Calculated properties

| crystal | case | theory | remark | E_sol (from bixbyite Gd2O3, releasing m-ZrO2) [eV per Gd] |
|---|---|---|---|---|
| free-standing (001) slab of polar orthorhombic (Pca21) ZrO2 with 6 cation layers | polar axis c, 1×2 cell, with 2 × (OH⁻ added on the positive face and H⁺ added on the negative face), doped with 2 Gd for Zr and 1 O vacancy per 53 Å² cell, dopants in the middle layers | r2SCAN+rVV10 | not checked against measurements; the doped film is only metastable; includes a rearrangement of a face | -0.081 |